Simulation summary

Calculations on trigonal LaAlN2 in P3_121, no. 152 with HSE yield an electronic permittivity of 5.80, a lowest optical vibration at Γ of 115 cm⁻¹ and a highest vibration at Γ, with the longitudinal shift of 860 cm⁻¹.
With r²SCAN, we obtain for orthorhombic Li2Th2Si3 in Cmcm, no. 63 a bulk modulus of 87 GPa.
With r²SCAN+D4, we obtain for orthorhombic GaVO4 in C222_1, no. 20 a magnetic moment of 0.00 μB/atom.
Measurements on Si2Te3 (P-31c) find a formation enthalpy of -18.6 kcal/mol, or -0.161 eV/atom (298 K). Calculations on monoclinic Si2Te3 in Cm, no. 8 with HSE yield a formation energy of -0.14 eV/atom.
With r²SCAN, we obtain for orthorhombic ScBeB2 in Cmcm, no. 63 a volume of 9.5 Å³/atom.
With r²SCAN+rVV10, we obtain for the (001) facet of stannite Cu2CdSnS4 a surface energy of 0.48 J/m2.
With r²SCAN, we obtain for the (010) facet of orthorhombic Li2SiP2 in Fdd2, no. 43 a surface energy of 0.66 J/m2.
As measured, BeO (P63mc) has a density of 3.02 g/cm³ (wurtzite, ceramic, 298 K) and a cohesive energy of 6.09 eV per atom. Calculations on α-BeO with r²SCAN yield a density of 3.03 g/cm³, an energy above competing phases of -2964 meV/atom and a cohesive energy of 6.30 eV/atom.
With r²SCAN, we obtain for NaLuF4 in P-3 a magnetic moment of 0.00 μB/atom.
With r²SCAN, we obtain for Ti4NbN4 in I4/m a volume of 10.7 Å³/atom.
As measured, HgReO4 (phase not stated) has a density of 7.23 g/cm³. With r²SCAN+rVV10, we obtain for HgReO4 in P-1 a density of 7.54 g/cm³, an energy above competing phases of -26 meV/atom and a cohesive energy of 4.78 eV/atom.
In the lab, NiS (nickel arsenide structure, P63/mmc) shows an ordered moment of 1.7 μB (for Ni, low-temperature antiferromagnetic phase). With r²SCAN, we obtain for NiS in Pm-3m (remark: the magnetic order is undecided) a largest atomic moment of 0.25 μB, a magnetisation of 0.09 T, a size of the spin polarisation at Fermi level of 46 % and a lead of parallel spins over the best other order of 2 meV per magnetic atom.
Calculations on cubic Li3GaH in Pm-3m, no. 221 with r²SCAN yield a shear modulus of 28 GPa and a Young's modulus of 65 GPa.
With DFT-LDA, we obtain for tetragonal CaDy3Ni6P6O2 in P4mm, no. 99 a bulk modulus of 138 GPa.
With r²SCAN, we obtain for rhombohedral Re3B in R-3c, no. 167 a shear modulus of 162 GPa and a Young's modulus of 422 GPa.
With r²SCAN, we obtain for rutile-type WO2 a magnetic moment of 0.00 μB/atom.
Calculations on orthorhombic NbMoO4 in P2_12_12, no. 18 with r²SCAN+U with independent particles and r²SCAN+U's gap, where absorption reaches 1 per μm (remark: by direct transitions alone, 0.28 eV above the indirect gap) yield a photon energy at which absorption reaches 1 per μm of 1.77 eV.
With r²SCAN+U, we obtain for monoclinic Pb4Bi3Fe2Cr3O16 in Cm, no. 8 a volume of 15.0 Å³/atom.
Calculations on the (110) facet of tetragonal Re2IrAl2 in I4/mmm, no. 139 with GGA-PBEsol yield a work function of 4.91 eV.
With r²SCAN, we obtain for tetragonal K2TaSbO6 in P4/mmm, no. 123 a density of 6.30 g/cm³ and a cohesive energy of 5.25 eV/atom.
With r²SCAN, we obtain for the (112) facet of tetragonal RuAl3 in I4/mmm, no. 139 a surface energy of 1.30 J/m2.
Calculations on the (401) facet of monoclinic GdLu3O6 in Pm, no. 6 with r²SCAN yield a surface energy of 1.22 J/m2.
Measurements on AlP (zincblende, F-43m) find a band gap of 2.45 eV (298 K, indirect). Calculations on tetragonal AlP in P4_2/mnm, no. 136 with r²SCAN yield a calculated band gap of 2.16 eV.
With r²SCAN+rVV10, we obtain for monoclinic CuAsTeSe in C2/m, no. 12 a shear modulus of 19 GPa and a Young's modulus of 48 GPa.